According to HSE06, substitutional N on the O site neighboring an Y vacancy in bixbyite yttria (charge +1, spin 1/2, on the Y site with 6 O at a mean 2.28 Å, about C1 symmetry, nucleus: Y with 6 O at 2.22 to 2.44 Å and 1 N at 2.94 Å, 2.94 Å from the atom with the most spin) (remark: the isotropic part lacks core polarization) has an yttrium-89 principal hyperfine coupling closest to zero of 0.95 MHz, a ⁸⁹Y principal hyperfine coupling constant (intermediate in magnitude) of 1.74 MHz and a largest-magnitude principal component of A(⁸⁹Y) of 2.10 MHz.